compound	symmetry	case	theory	remark	ionization energy [eV]	expt.
(010) LaTaO$_4$ surface	C2/c	11.4 Å thick layer	DFT (PBEsol)	-	6.88	-
BN	Fmm2	sheet, 2L	DFT (PBE)	-	5.75	-
(100) tetragonal LiInO$_2$ surface	-	6.5 Å thick layer	DFT (PBE)	-	5.51	-
(100) Pb$_3$Cd$_2$Te$_5$ surface	C2/m	19.2 Å thick layer	DFT (PBEsol)	-	4.88	-
(11-20) ordered In$_{0.8}$Al$_{0.2}$P$_{0.6}$As$_{0.4}$ surface	R3m	4.2 Å thick layer	DFT (PBE)	-	5.31	-
Al3In2GaSe6	-	sheet	PBE+D3(BJ)	doubtful	5.46	-
PtS$_2$	P-3m1	sheet, 3L	PBE+D3(BJ)	-	5.41	-
alpha-cristobalite SiO2	P41212	(001) surface, 5.3 Å film	HSE06@PBE	-	9.18	SiO2 (amorphous): ionisation energy 9.4 eV
InS	P6$_3$/mmc	sheet, 1L	r2SCAN+D3(BJ)	-	6.63	-
Sb$_2$SeTe$_2$	R3m	sheet, 1L	DFT-LDA	doubtful	5.68	-
H$_2$MnO$_2$	-	V$_\text{Mn}^{0}$ center in a sheet, 35 atoms/cell	RPBE	not the ground state	3.15	-
(110) CsRbPtCl$_6$ surface	F-43m	14.7 Å thick layer	DFT (PBEsol)	-	6.78	-
alpha-GeTe	R3m	(11-20) surface, 12.7 Å film	DFT (PBEsol)	-	4.81	-
(10-10) wurtzite GaN surface	P6$_3$mc	8.3 Å thick layer	PBE+D4	-	5.64	GaN (P63mc): ionisation energy 7.5 eV (p-type; sum of electron affinity and band gap)
(11-20) ordered Mg$_{0.5}$Zn$_{0.5}$Te surface	R3m	4.4 Å thick layer	DFT (PBEsol)	-	5.68	-
(11-20) Ca$_2$NBr surface	R-3m	3.7 Å thick layer	HSE06@PBE	-	3.63	-